[r2SCAN ΔSCF] low-density amorphous structure of InGaZnO₄ at 4.75 grams per cubic centimetre, metal with a share of the trapped electrons at interstitial H (charge -1; with two electrons trapped on metals) (remark: not checked against measurements; a learned potential made the glass; without the cell's charged background, about 0.2 eV higher per unit of positive charge; some sites may ionize in a larger cell; some sites aren't minima in HSE06; most sites include a lasting rearrangement of the glass; most sites are probably less stable than at charge +1): core-level Ga 2p binding-energy shift (relative to its element's mean in the defect-free film, mean over 6 sites where that is Ga) = -0.76 eV, core-level Ga 2p binding-energy shift (relative to its element's mean in the defect-free film, lowest of 6 sites where that is Ga) = -1.06 eV, core-level Ga 2p binding-energy shift (relative to its element's mean in the defect-free film, highest of 6 sites where that is Ga) = -0.52 eV
[HSE06 on r2SCAN geometries] amorphous 1:2:1 indium-gallium-zinc oxide, O atom (bonded to 1 In and 2 Ga; 2.86 Å from the defect) at interstitial H (charge -1; as a hydroxyl; nearest metals In at 2.6 Å, In at 2.6 Å, Ga at 2.7 Å, Ga at 2.8 Å and Ga at 3.0 Å) (remark: such values missed their lab check; a learned potential made the glass; metals trap two of the electrons, and in HSE06 such forms are almost never as stable as charge +1; includes a lasting rearrangement of the glass): quadrupole coupling C_Q of ¹⁷O = 4.69 MHz
[PBEsol on rescaled r2SCAN geometries] cubic tantalum carbide [Fm-3m, no. 225], substrate-free layer, 0.22 nm thick, parallel to the (100) plane, conduction along [011] at 300 K, thickness of 1 atomic plane (remark: not checked against measurements): ballistic conductance per width (Fermi level shifted by -0.2 eV) = 2.35 G₀/nm, ballistic conductance per width (Fermi level shifted by -0.1 eV) = 2.30 G₀/nm, ballistic conductance per width (Fermi level shifted by +0.1 eV) = 2.62 G₀/nm, ballistic conductance per width (Fermi level shifted by +0.2 eV) = 2.83 G₀/nm
[r2SCAN molecular dynamics] H-passivated Si(110) (initially one H per top-layer Si) with HCl added at a coverage of 2.4 nm⁻², recoil ejection of Cl from the surface, Cl coordinated to 1 Si of the surface and sitting 1.01 Å below the top atom, one run after a 9.322 eV kick straight out along the normal, lateral cell area 1.25 nm², 0 K: kinetic energy of the Cl along the normal (at 7.6 fs) = 9.08 eV, kinetic energy of the Cl along the normal (at 15.4 fs) = 8.33 eV, kinetic energy of the Cl along the normal (at 22.2 fs) = 7.43 eV, kinetic energy of the Cl along the normal (at 30.88 fs) = 6.21 eV, kinetic energy of the Cl along the normal (at 40.28 fs) = 5.00 eV, kinetic energy of the Cl along the normal (at 50.56 fs) = 3.93 eV
[rev-vdW-DF2] clean platinum (111) surface, ordered monolayer of the thiol C12H23F3S (R-SH → RS* + ½ H2, R = 12,12,12-trifluorododecyl), 1-molecule cell, 5 molecules/nm²: number of gauche bonds in the tails = 0 per cell, mean number of bonds to the surface = 3 per molecule, mean bond length from the molecule's S to the surface's Pt = 2.52 Å
[HISS] oxygen vacancy near the a-HfO₂/a-In₂O₃ interface, layer: amorphous In₂O₃, distance from interface 1: 0.6 Å, bonded atoms: 1 Hf + 2 In (remark: one site in one model; a lower state of another sort isn't counted; a lower structure may be missing; the same calculation in HSE06 missed its lab check): effective correlation energy U (charge +1) = -1.02 eV
[r2SCAN+rVV10] Sn-substituted perovskite SrZrO₃ (2 Sn on Zr sites per 8 formula units), a single unstressed quasi-random cell (remark: not checked against measurements): energy relative to 0.75 perovskite SrZrO3 + 0.25 perovskite SrSnO3 = -24.9 meV per formula unit
[BEEF-vdW on rev-vdW-DF2 geometries] clean silver (111) surface, ordered monolayer of the carboxylic acid C11H5F17O2 (R-COOH → RCOO* + ½ H2, R = 1H,1H,2H,2H-perfluorodecyl), 1-molecule cell, 2.78 molecules/nm² (remark: this kind of calculation missed its lab check; such changes were mostly too negative): change in work function on coating = 1.43 eV
[HSE06] interstitial H in amorphous In-Hf oxide (In:Hf = 5:1) (remark: a learned potential made the glass; not checked against measurements; only 7 of 18 sites gave a value; in r2SCAN it would probably ionise first at some sites; a larger cell would probably lower r2SCAN's barrier at some sites): standard deviation over sites of the lowest single-hop barrier (charge -1, from H on metal to a hydroxyl) = 0.28 eV
[HSE06 on r2SCAN geometries] amorphous In-Ga-Zn oxide (In:Ga:Zn = 3:2:1), O atom (bonded to 2 In and 2 Ga; 3.61 Å from the defect) at an O vacancy holding one H (charge -1; as H on metal; the missing O was bonded to 1 In, 1 Ga and 1 Zn; nearest metals In at 1.7 Å, Ga at 1.8 Å, Ga at 2.7 Å, Ga at 3.1 Å and In at 3.7 Å) (remark: such values missed their lab check; a learned potential made the glass; metals trap two of the electrons, and in HSE06 such forms are almost never as stable as charge +1; includes a lasting rearrangement of the glass; the sign means little, as η is near 1): quadrupole coupling C_Q of ¹⁷O = 2.45 MHz
[HISS] interstitial O in amorphous In-Ga-Zn oxide (In:Ga:Zn = 3:1:1), at a site where it rests at charge 0 as a peroxide ion, with O bonded to Zn at 1.99 Å, In at 2.18 Å, and O bonded to In at 2.15 Å, In at 2.24 Å, In at 2.64 Å, Fermi level at the conduction band minimum, against ½O2 (remark: a learned potential made the glass; not checked against measurements, and a related check on crystals missed; a single hole may be bound too weakly; one site in one model): formation energy (charge -1) = 0.14 eV
[PBEsol on HSE06 geometries] 4H-silicon carbide, (Sc_Si + V_C) complex, 4H polytype, charge -2, spin 1/2, on the hexagonal site of C and the quasi-cubic site of Si, about Cs symmetry, nucleus: Si with 4 C at 1.87 to 1.89 Å, 5.83 Å from the atom with the most spin, mean of 2 alike (remark: rough, as it's sensitive to the k-mesh; the isotropic part lacks core polarization): isotropic ²⁹Si hyperfine coupling a = -11.7 MHz, axial ²⁹Si hyperfine coupling b (A∥ = a + 2b) = -0.40 MHz
[harmonic transition-state theory on RPBE//rev-vdW-DF2] CH₃CNCH₂(ads) → CH₃CN(ads) + CH₂(ads) on NiSi(010) (Ni–Si termination, axis order b < a < c): log10 of the forward rate constant in s⁻¹ (200 °C) = 4.1, log10 of the forward rate constant in s⁻¹ (300 °C) = 5.9, log10 of the forward rate constant in s⁻¹ (400 °C) = 7.2, log10 of the backward rate constant in s⁻¹ (300 °C, per site at unit coverages) = -1.5
[HSE06] wurtzite gallium nitride [P6₃mc, no. 186], (Mn_Ga + Beᵢ) complex, lowest-energy structure taken separately for each charge (remark: the pair may not be bound; a charge isn't stable at this strain; not checked against measurements): change in formation energy at +2% biaxial strain in the (001) plane (charge +3, Fermi level at the valence band top) = -46 meV
[r2SCAN] HfZrO4 [Pc], Al on Zr's site next to La on Hf's site, polar orthorhombic phase, Hf and Zr in alternate (001) planes, charge -2, atom: Hf with 7 O at 1.99 to 2.31 Å, 3.8 Å from the defect: Bader charge of Hf (ground state) = 2.62 e, change in the Bader charge of Hf (from the perfect crystal) = -0.04 e
[ωB97M-V/C-PCM//B3LYP-D4] the aqueous cleavage of the Si-O bond of Si(OH)3-OPO(OH)2 (a cluster model of phosphosilicate glass) by HF with H3PO4, 3 further explicit waters, etchant at 1 mol/L, its parts already together, associative path (remark: this method missed its lab check; the change with temperature is unreliable): log10 of the Eyring rate per bond in s⁻¹ (80 °C, 1 mol/L of preassociated etchant) = 3.2, log10 of the Eyring rate per bond in s⁻¹ (160 °C, 1 mol/L of preassociated etchant) = 2.7
[harmonic transition-state theory on optB88-vdW//rev-vdW-DF2] reaction Al(Me-amd)I2* → AlI₂* + Me-amd* on Al-terminated Ni₂Al₃(10-11), Me-amd: N,N'-dimethylacetamidinate (remark: the same calculation in rev-vdW-DF2 missed its lab check on barriers; an adsorbate has partly split; only an estimate, as no saddle converged): log10 of the forward rate constant in s⁻¹ (200 °C) = 1.6, log10 of the forward rate constant in s⁻¹ (300 °C) = 3.8, log10 of the forward rate constant in s⁻¹ (400 °C) = 5.3
[PBEsol on HSE06 geometries] zircon-type hafnium silicate, (B_Si + Si_Hf) complex, charge 0, spin 1/2, about C1 symmetry, nucleus: O with 1 Si at 1.59 Å and 1 Hf at 2.00 Å, 2.12 Å from the atom with the most spin (remark: a lower, rearranged state exists): isotropic ¹⁷O hyperfine coupling a = -62.8 MHz, axial ¹⁷O hyperfine coupling b (A∥ = a + 2b) = -46.3 MHz, quadrupole coupling eQVzz/h of ¹⁷O = 4.01 MHz, net spin on the atom (in its Voronoi cell) = 0.283 electrons
[r2SCAN+rVV10] AlMe2(OiPr) adsorbed on fluorinated bixbyite Y2O3(111), with 3.1 bridging F per nm², adsorbed without dissociation, 0.52/nm² (remark: not checked against measurements; counts from the monomer, though the vapour can be largely dimers): adsorption energy (negative if bound) = -3.40 eV
[PBEsol] hydroxylated hexagonal La₂O₃(0001) surface with 10.0 OH/nm², band of the O-H stretch of hydrogen-bonded OH bonded to two La (one mode per cell) at the reacting site before the step O-H* + MoO2Cl2 → O-MoO2Cl* + HCl, computational cell 1.2 nm² in area (remark: not checked against measurements; one of several forms of this termination; rough, from few k-points): infrared intensity (per cell, summed over both in-plane directions) = 420 km/mol
[r2SCAN+rVV10//rev-vdW-DF2] SiH₃CH₃* dissociation to CH₃* and SiH₃* on the Si-terminated NbSi₂(10-12) surface at a precoverage of 9.1 Cl nm⁻², slab area 1.53 × 10⁻¹⁴ cm² per cell (remark: the same calculation in rev-vdW-DF2 missed its lab check on clean surfaces' barriers; the surface itself rearranges; an adsorbed state may be short-lived; the layer has a lower arrangement that the search missed; the layer rearranges into a lower form than its reference; the search may have missed a lower arrangement of the layer; may include a further rebuilding of the surface; only an estimate, as no saddle converged): activation barrier from the adsorbed reactant = 1.40 eV
[r2SCAN+rVV10] OH-terminated m-HfO₂(001) (7.6 bridging OH nm⁻²), surface O atom (bonded to 2 Hf, and to Hf of the adsorbate; 0.5 Å below the adsorbate-free surface's top heavy atom; one of 2 alike) beside the adsorbed product of the step O-H* + (O)2HfCl2* → (O)3HfCl* + HCl (earlier: HfCl4 binds at O-H and loses Cl as HCl, then the grafted group loses Cl as HCl to another O-H), surface coverage 0.95 nm⁻² (remark: the product may have lower forms): shortest bond length O-Hf = 2.09 Å, longest bond length O-Hf = 2.12 Å, bond length O-Hf (to the adsorbate) = 2.07 Å
[r2SCAN with a full core hole] amorphous In-Zn-O with In:Zn = 1:5, O atom (neighbours Zn at 1.97 Å (which has 4 O), Zn at 2.03 Å (5 O), In at 2.21 Å (6 O), In at 2.22 Å (6 O); 3.74 Å from the defect) at an O vacancy (charge +2; the missing O was bonded to 3 In; nearest metals In at 2.1 Å, In at 2.3 Å, In at 2.9 Å, Zn at 2.9 Å and Zn at 3.1 Å) (remark: such values missed their lab check; a learned potential made the glass; includes a lasting rearrangement of the glass): shift of the onset of the O K-edge absorption (relative to the same atom without the defect) = -0.10 eV, shift of the centroid of the O K-edge absorption (relative to the same atom without the defect) = 0.16 eV
[transition-state theory on rev-vdW-DF2//r2SCAN+rVV10] AlN(10-10) terminated by Al–NH₂ and N–H groups (one per surface Al and N, respectively), reaction NH2* + H2O2 → OOH* + NH3 (surface group's replacement), simulation box cross-sectional area: 0.93 nm2 (remark: not checked against measurements; other bonds change too): log10 of the rate of crossing the barrier in s⁻¹ (from the gas at 1 Torr, per free site, 100 °C) = -0.3, log10 of the rate of crossing the barrier in s⁻¹ (from the gas at 1 Torr, per free site, 200 °C) = -0.1, log10 of the rate of crossing the barrier in s⁻¹ (from the gas at 1 Torr, per free site, 300 °C) = 0.0, log10 of the rate of crossing the barrier in s⁻¹ (from the gas at 1 Torr, per free site, 400 °C) = 0.1, log10 of the rate constant of crossing the barrier in s⁻¹ (from the adsorbed state, 100 °C) = 1.7, log10 of the rate constant of crossing the barrier in s⁻¹ (from the adsorbed state, 200 °C) = 3.9